Simulation summary

* InGa3N3As (space group P3m1): PBEsol bulk elastic modulus 121 GPa